Calculated properties

Task: estimate the r2SCAN with HSE06 band edges result for crystalline Lu on amorphous Al2O3 (remark: a learned potential made the glass; doubtful).
Answer: hole Schottky barrier 5.05 eV

Q: What does r2SCAN with HSE06 band edges give for the crystalline HfNbN2–amorphous HfO2 interface, with 7 O/nm² at the interface (remark: a learned potential made the glass; doubtful)?
A: The hole Schottky barrier is 3.187 eV.